At the PBEsol+DMFT level, Co4 Rh3 [R3m, #160] shows a largest paramagnetic-state d-shell local moment at long times of 0.858 μB, a largest instantaneous d-electron local moment of 1.672 μB and a mass enhancement m*/m of 2.038.